Simulation summary

At the PBEsol ΔSCF on r²SCAN geometries level, the mean line of the regular Ru atoms inside the electrode in a stack of amorphous HfO2 sandwiched between two Ru(0001) electrodes (remark: one small model of the interface; the stack has a lower, rebuilt form) shows a Ru 3d chemical shift with respect to RuO4 vapour (solid's binding energy from the Fermi level, vapour's from the vacuum level) of -14.58 eV.